{"formula": "Heusler Ni2TiGa", "sg": "Fm-3m", "xc": "r2SCAN", "magnetic moment [μB/atom]": 0.00}
{"formula": "Cs2Cd3Te4", "sg": "P42/mcm", "xc": "r2SCAN+rVV10", "magnetic moment [μB/atom]": 0.00}
{"formula": "trigonal Na4O3Rb2", "sg": "P-3m1, no. 164", "xc": "r2SCAN+rVV10", "magnetic moment [μB/atom]": 0.00}
{"formula": "KLaVO4", "sg": "P21/m", "xc": "r2SCAN+rVV10", "remark": "the magnetic order is undecided", "magnetic moment [μB/atom]": 0.00}
{"formula": "half-Heusler BiMnPt", "xc": "r2SCAN", "magnetic moment [μB/atom]": 1.42}
{"formula": "monoclinic F6LiNi2", "sg": "C2, no. 5", "xc": "r2SCAN+U", "magnetic moment [μB/atom]": 0.00}
{"formula": "orthorhombic BiF5K2", "sg": "Pnma, no. 62", "xc": "r2SCAN+rVV10", "magnetic moment [μB/atom]": 0.00}
{"formula": "hexagonal GaInLa", "sg": "P6_3/mmc, no. 194", "xc": "r2SCAN", "magnetic moment [μB/atom]": 0.00}
{"formula": "cubic Li3Tl", "sg": "Pm-3m, no. 221", "xc": "r2SCAN", "magnetic moment [μB/atom]": 0.00}
{"formula": "V2Fe3Ni9P7", "sg": "P-6", "xc": "r2SCAN", "remark": "the magnetic order is undecided", "magnetic moment [μB/atom]": 0.19}
{"formula": "orthorhombic BaCrSe2", "sg": "Pnma, no. 62", "xc": "PBE", "magnetic moment [μB/atom]": 0.00}
{"formula": "orthorhombic HNd3O4", "sg": "Pmma, no. 51", "xc": "r2SCAN", "remark": "4f moments left out", "magnetic moment [μB/atom]": 0.00}
{"formula": "orthorhombic GeHfNi", "sg": "Pnma, no. 62", "xc": "PBE", "magnetic moment [μB/atom]": 0.00}
{"formula": "rhombohedral FLi", "sg": "R3m, no. 160", "xc": "r2SCAN", "magnetic moment [μB/atom]": 0.00}
{"formula": "CaTiF5", "sg": "C2/c", "xc": "r2SCAN+U", "remark": "the magnetic order is undecided", "magnetic moment [μB/atom]": 0.14}
{"formula": "trigonal Ag5I6Na", "sg": "P3m1, no. 156", "xc": "HSE06+D3", "magnetic moment [μB/atom]": 0.00}